Simulation summary

Formula, Space group, Functional, Result
Mn₆BaO₁₂, #12, r2SCAN+U, shortest Mn–O bond length 1.84 Å; shortest Ba–O bond length 2.75 Å
FeCuF₆, #225, r2SCAN+U, shortest Cu–F bond length 1.88 Å; shortest Fe–F bond length 1.90 Å
IrAsCl2, P3m1, r2SCAN+rVV10, shortest As–Cl bond length 2.15 Å; shortest Ir–As bond length 2.36 Å; shortest Ir–Cl bond length 2.59 Å
Zn₃Pt₂Y, #191, DFT (r2SCAN), shortest Pt–Zn bond length 2.61 Å; shortest Y–Pt bond length 3.04 Å
LiY2OsO6, P21/c, DFT (r2SCAN), shortest Os–O bond length 1.96 Å; shortest Li–O bond length 2.07 Å; shortest Y–O bond length 2.23 Å
V₂MnAg₂BaO₈, #147, r2SCAN+U, shortest V–O bond length 1.68 Å; shortest Mn–O bond length 2.14 Å; shortest Ag–O bond length 2.32 Å; shortest Ba–O bond length 2.86 Å
FeY₄B₁₄, #128, DFT (r2SCAN), minimum B–B interatomic distance 1.68 Å; shortest Fe–B bond length 2.16 Å; shortest Y–B bond length 2.65 Å
K3Cd2PdF9, P-3m1, DFT (r2SCAN), shortest Pd–F bond length 2.15 Å; shortest Cd–F bond length 2.18 Å; shortest K–F bond length 3.00 Å
PaTl₂Rb₃O₆, #164, DFT (r2SCAN), shortest Pa–O bond length 2.15 Å; shortest Tl–O bond length 2.21 Å; shortest Rb–O bond length 2.98 Å
AgPd₉V₂, #123, DFT (r2SCAN), shortest V–Pd bond length 2.65 Å; minimum Pd–Pd interatomic distance 2.72 Å; shortest Pd–Ag bond length 2.75 Å
AlPd₂Ca, #166, DFT (r2SCAN), shortest Pd–Al bond length 2.57 Å; shortest Ca–Pd bond length 3.00 Å
Zn₃TaHf₄, #123, DFT (r2SCAN), shortest Hf–Zn bond length 2.85 Å; shortest Hf–Ta bond length 2.96 Å
SnCuLiS₃, #11, DFT (r2SCAN), shortest Cu–S bond length 2.26 Å; shortest Li–S bond length 2.47 Å; shortest Sn–S bond length 2.53 Å
SrCaMnP₂O₈, #2, r2SCAN+U, shortest P–O bond length 1.52 Å; shortest Mn–O bond length 2.05 Å; shortest Ca–O bond length 2.29 Å; shortest Sr–O bond length 2.51 Å
Ca₂NaSbCl₈, #10, r2SCAN+rVV10, shortest Sb–Cl bond length 2.65 Å; shortest Ca–Cl bond length 2.67 Å; shortest Na–Cl bond length 2.71 Å
Al₃Cu₂NiTiHf₂, #38, DFT (r2SCAN), shortest Cu–Al bond length 2.44 Å; shortest Ni–Al bond length 2.48 Å; shortest Ti–Ni bond length 2.57 Å; shortest Hf–Ni bond length 2.67 Å
C20H20N4O6S2, P-1, r2SCAN+rVV10, shortest H–N bond length 1.02 Å; shortest C–H bond length 1.08 Å; shortest C–N bond length 1.33 Å; minimum C–C interatomic distance 1.36 Å; shortest O–S bond length 1.46 Å
PtLaGe, #44, DFT (r2SCAN), shortest Pt–Ge bond length 2.60 Å; shortest La–Pt bond length 3.09 Å; shortest La–Ge bond length 3.10 Å
MgCa₂Se₃, #71, DFT (r2SCAN), shortest Mg–Se bond length 2.79 Å; shortest Ca–Se bond length 2.89 Å
InCuLa₂S₅, #36, DFT (r2SCAN), shortest Cu–S bond length 2.28 Å; shortest In–S bond length 2.57 Å; shortest La–S bond length 2.88 Å
Al₁₀Ge₂O₁₉, #36, DFT (r2SCAN), shortest Al–O bond length 1.69 Å; shortest Ge–O bond length 1.72 Å
KSrCrF6, P-31c, r2SCAN+U, shortest Cr–F bond length 1.92 Å; shortest Sr–F bond length 2.43 Å; shortest K–F bond length 2.64 Å
CdK₆Br₈, #225, r2SCAN+rVV10, shortest Cd–Br bond length 2.82 Å; shortest K–Br bond length 3.24 Å
Ta₆EuCs₂Cl₁₈, #148, r2SCAN+rVV10, shortest Ta–Cl bond length 2.46 Å; shortest Eu–Cl bond length 2.85 Å; shortest Cs–Cl bond length 3.48 Å
BiBa₆Te₂I₃, #12, r2SCAN+rVV10, shortest Ba–Bi bond length 3.42 Å; shortest Ba–Te bond length 3.44 Å; shortest Ba–I bond length 3.59 Å
NiFeV4O12, C2, r2SCAN+U, shortest V–O bond length 1.64 Å; shortest Ni–O bond length 2.02 Å; shortest Fe–O bond length 2.04 Å
InGaBr3, P21/c, r2SCAN+rVV10, shortest Ga–Br bond length 2.38 Å; minimum Ga–Ga interatomic distance 2.38 Å; shortest In–Br bond length 3.20 Å
Mn₂Sc₆Sb, #71, DFT (r2SCAN), minimum Mn–Mn interatomic distance 2.26 Å; shortest Sc–Mn bond length 2.65 Å; shortest Sc–Sb bond length 3.01 Å
Bi₅Sb₇, #8, r2SCAN+rVV10, minimum Sb–Sb interatomic distance 2.91 Å; shortest Bi–Sb bond length 2.99 Å
Na₇O₂I₂Cl, #139, DFT (r2SCAN), shortest Na–O bond length 2.23 Å; shortest Na–Cl bond length 3.16 Å; shortest Na–I bond length 3.23 Å
C6H14Cl2N2O2Pt, Pc, r2SCAN+rVV10, shortest H–O bond length 0.98 Å; shortest H–C bond length 1.09 Å; shortest N–C bond length 1.28 Å; shortest N–Pt bond length 1.98 Å; shortest H–Cl bond length 2.21 Å; shortest Pt–Cl bond length 2.30 Å
Ba2InBi2, Cmc21, r2SCAN+rVV10, shortest In–Bi bond length 3.02 Å; shortest Ba–Bi bond length 3.52 Å